DFT results

GGA-PBEsol gives Ca2OTe (P4/nmm) (remark: doubtful: two programs disagree under PBEsol) an energy of formation of -2.34 eV/atom.